Calculated properties

According to r2SCAN+rVV10, the reaction C10H23OSi* + H* → C10H24OSi at a full inhibitor layer of (dimethylamino)dimethyl(octyl)silane (bound by SiMe2(nOct)(NMe2) + H* → SiC10H23* + C2H7N; 2.8 per nm²) on amorphous SiO2 surface with an OH density of 4.1 nm⁻² (1.45 nm² cell) (remark: an unconfirmed saddle; one patch of a glass that a learned potential made; the slab has a lower form) has a Bader charge on the reacting Si atom in the transition state of 3.33 e and a Bader charge on the reacting H atom in the transition state of 0.67 e.